Calculations on tetragonal ZrTi₃Sn₄O₁₂ in I4mm with hybrid DFT (HSE06) yield a ΔHf of -2.4 eV/atom. Calculations on rhombohedral Hf₂AuAl₃ in R3̄m with vdW-DF-cx yield a ΔHf of -0.5 eV/atom. With r2SCAN+rVV10, we obtain for hexagonal Ba₃Zn₂Ga₄ in P6̄m2 a ΔHf of -0.4 eV/atom. With DFT (r2SCAN), we obtain for Ag3BiTe3 in R-3 a ΔHf of -0.1 eV/atom. Calculations on hexagonal Mg₂Cu₃Ge in P6₃/mmc with DFT (r2SCAN) yield a ΔHf of -0.2 eV/atom. Calculations on ZnSiP2 in P-4m2 with DFT (r2SCAN) yield a ΔHf of -0.4 eV/atom. As measured, ZnSiP2 (I-42d) has a formation enthalpy of -123.9 kJ/mol. Calculations on orthorhombic BeB₂C₂ in Pmmn with hybrid DFT (HSE06) yield a ΔHf of -0.1 eV/atom. With DFT (r2SCAN), we obtain for tetragonal CaZr₄N₅ in I4/m a ΔHf of -1.9 eV/atom.